DFT results

crystal & symmetry & case & functional & result \\
\hline
Cs3In3P2 & R-3m & - & mTASK & electronic density of states near the Fermi level (within about 0.2 eV) 1.101 states/eV per atom \\
AgHfRhSn & F-43m & - & PBEsol & E_f -0.42 eV atom⁻¹ \\
Mn2PdZr3 & P4/mmm & - & MACE-MPA-0 (machine-learned potential) & volume per atom 17.2 Å³ per atom \\
O4PbSi & F-43m & on the lattice of SnSiO4 & DSH & calculated direct gap Eg,dir 7.163 eV \\